Crystal	Symmetry	Theory	Net moment [μB/atom]
monoclinic ScAlSiO5	No. 14	r2SCAN+rVV10	0.00
BaMnCuAsTe	P4/nmm	DFT-r2SCAN	0.00